Crystal  Symmetry  Case  Method  Remark  Surface energy [J/m²]
CrAsTe (100) surface  Pca21, orthorhombic  film 12.6 angstroms in thickness  LDA  doubtful: it includes the strain energy of another functional's geometry  0.87